gaseous Ni(OH)(dmap), name: (1-dimethylamino-2-propoxo)(hydroxo)nickel by binary-encounter-Bethe (BEB) theory on Hartree-Fock orbitals with an ωB97M-V threshold (remark: not checked against measurements; its ionization threshold is unsure) → Maxwellian electron-impact ionization rate coefficient at T<sub>e</sub> = 2 eV 2.9e-16 m³/s, Maxwellian electron-impact ionization rate coefficient at T<sub>e</sub> = 3 eV 2.6e-15 m³/s, Maxwellian electron-impact ionization rate coefficient at T<sub>e</sub> = 5 eV 1.9e-14 m³/s, Maxwellian electron-impact ionization rate coefficient at T<sub>e</sub> = 10 eV 1.1e-13 m³/s
Hf (P63/mmc), in shear on (10-10) along [-12-10], other stresses relaxed by DFT-r2SCAN → τ<sub>true</sub> at shear strain γ = 1.4% 0.86 GPa, τ<sub>true</sub> at shear strain γ = 3.5% 2.10 GPa, τ<sub>true</sub> at shear strain γ = 7% 3.95 GPa, τ<sub>true</sub> at shear strain γ = 8.8% 4.65 GPa, τ<sub>true</sub> at shear strain γ = 10.5% 5.08 GPa, τ<sub>true</sub> at shear strain γ = 11.2% 5.11 GPa
the reaction chd* → cyclo[CH2CHCHCHCHCH]* + H* on Mo(110) precovered with 10.7 F per nm², 1.12 nm² cell, chd: 1,3-cyclohexadiene by optB88-vdW//rev-vdW-DF2 (remark: the same calculation in rev-vdW-DF2 missed its lab check on clean surfaces' barriers; the layer rearranges into a higher form than its reference, and a lower one may exist; the layer has a lower arrangement that the search missed) → transition-state energy relative to the adsorbed reactant 0.28 eV
amorphous Ga-Zn mixed oxide with a molar Ga-to-Zn ratio of 5:1, O atom (bonded to 3 Ga; 3.65 Å from the defect) at an O vacancy holding two H (charge +2; as one H on metal and a hydroxyl; the missing O was bonded to 3 Ga; nearest metals Ga at 1.6 Å, Ga at 2.6 Å, Ga at 3.0 Å, Ga at 3.3 Å and Ga at 3.3 Å) by HSE06 on r2SCAN geometries (remark: such values missed their lab check; a learned potential made the glass) → ¹⁷O C_Q 5.27 MHz
Co(0001) (clean surface), C atom (in CF; bonded to F, and to 3 Co of the surface) of reacted CF2 (split into CF (on Co) and F (on Co)), at a coverage of 1.19/nm² by PBEsol ΔSCF on r2SCAN+rVV10 geometries (remark: not checked against measurements; other products may be lower) → work-function-corrected C 1s binding energy shift vs. C with 2 bonded F neighbours in CF<sub>2</sub> vapour (Φ of the adsorbate-free surface added) -7.86 eV
Ru(0001) with 0.25 ML of O in hcp hollows, (2×2), band of the antisymmetric Ti-O stretch of O bonded to three Ru and Ti (mixed with the Ru-O stretch of O bonded to three Ru and Ti; symmetric Ti-N stretch of N bonded to two C and Ti; one mode per cell) at the reacting site after the step Ti(NMe2)4 → Ti(NMe2)3* + NMe2*, simulation cell of 1.0 nm² by DFT-PBEsol (remark: the product may have lower forms) → average length of the bonds undergoing the stretching vibration 1.955 Å
gaseous Si(NH2)(NMe2)2, name: amidobis(dimethylamido)silicon by binary-encounter-Bethe (BEB) theory on G0W0 levels//ωB97X-D3(BJ) (remark: not checked against measurements) → incident electron energy at maximum ionization cross section 71 eV
ZrSi2 (Cmcm), free-standing 1.56 nm diameter [001] nanowire, 42 atoms per repeat, as Zr14Si28 by DFT-r2SCAN (remark: this method missed its lab check on elements' work functions; partly reconstructed from the ideal cut) → work function 3.78 eV
defective rutile TiO<sub>2</sub> with 4 Ti substituted by P and 1 additional Ti atom removed in a cell of 12 formula units, most stable of the configurations tested, unstressed C2 structure, axes as in ideal rutile with a ≤ b by DFT-PBEsol (remark: not checked against measurements; the rutile cell is partly reconstructed; undoped rutile TiO2 comes out much too soft; includes local shifts around the defects) → polar displacement parallel to a averaged over titanium sites 0.290 Å, b component of the average Ti polar displacement 0.029 Å, average polar displacement of Ti along c 0.239 Å, ionic polarization P<sub>ion</sub> (nominal charges) 39.1 μC/cm²
iridium (100) surface, bare before adsorption, with 13.6 × 10¹⁴ F atoms/cm² adsorbed, reaction F(g) → F(surface), cell area 1.18 nm² by rev-vdW-DF2//r2SCAN+rVV10 (remark: r2SCAN+rVV10 missed its lab check) → mean ΔE<sub>rxn</sub> from zero up to this coverage -3.68 eV
Ti–O scission reaction between HF and a water-solvated titanium silicate cluster (TiF<sub>3</sub>-OSi(OH)<sub>3</sub>), explicit solvation by 3 further H2O, 1 mol dm⁻³ etchant, mechanism in which the metal first coordinates the new ligand by ωB97M-V/SMD//B3LYP-D4 (remark: this method missed its lab check; includes the metal's uptake of water; the metal may hold too few waters; forms with a further bridge, which can be much lower, were left out) → electronic complexation energy (reactant complex minus separated reactants) -102.3 kJ mol⁻¹, ΔE<sub>elec</sub> of TS1 (Ti–F formation, H transfer) vs. separated reactants -71.4 kJ mol⁻¹, E<sub>el</sub>(INT1, bond intact, new non-water group on the metal) − E<sub>el</sub>(separated reactants) -113.7 kJ mol⁻¹, electronic energy ΔE of the second TS (transfer of H) measured from the separated reactants -105.0 kJ mol⁻¹, relative electronic energy of intermediate 2 with the bond uncleaved and a new ligand other than water at the metal center (separated reactants = 0) -117.6 kJ mol⁻¹, third-step (Ti–O bond scission) transition-state electronic energy relative to the reactants at infinite separation -81.2 kJ mol⁻¹
HfZrO4 (Pc), Ti on Hf's site next to interstitial H, polar orthorhombic phase, Hf and Zr in alternate (001) planes, charge -2, spin 1/2, about C1 symmetry, nucleus: Ti with 7 O at 2.05 to 2.51 Å, part of the defect and with the most spin by DD-PBE0 on HSE06 geometries (remark: not checked against measurements) → quadrupole coupling constant eQV_zz/h for titanium-47 47.8 MHz
MoC (molybdenum monocarbide) (P-6m2), vacancy-assisted Ni migration, substituting for Mo, as a complex with a vacant Mo site by HSE06 on r2SCAN geometries (remark: not checked against measurements; a hybrid on so coarse a k-mesh is unreliable in a metal; activation energies built on it missed their lab check) → barrier to migration parallel to the (001) plane 2.72 eV
zinc blende GaN with Be on 4.17% of the cation sites and Ge on 4.17% of the cation sites, stress-free, one quasi-random Ga44Be2Ge2N48 cell by r2SCAN+rVV10 (remark: not checked against measurements) → a-axis length 4.467 Å
amorphous In-Ga oxide (In:Ga = 1:5), O atom (of a hydroxyl; neighbours Ga at 2.00 Å (which has 5 O), In at 2.23 Å (6 O), Ga at 2.26 Å (6 O); H at 0.981 Å; 0.98 Å from the defect) at interstitial H (charge +1; as a hydroxyl; nearest metals Ga at 2.4 Å, Ga at 2.6 Å, Ga at 2.7 Å, In at 2.8 Å and In at 2.9 Å), 1 eV broadening, energy scale calibrated to ZnO's measured peak by r2SCAN with a full core hole (remark: not checked against measurements; a learned potential made the glass) → X-ray absorption cross-section σ at O K-edge peak 1 of 2 1.14 Mb, O K-edge absorption cross section at the 2nd of 2 peaks 1.36 Mb
reaction H2* → 2 H* on Si-terminated PtSi(011) (axes b < a < c) precovered with 5.1 H per nm², A = 1.58 nm² by optB88-vdW//rev-vdW-DF2 (remark: not checked against measurements) → ΔE<sub>rxn</sub> (species adsorbed separately) 0.27 eV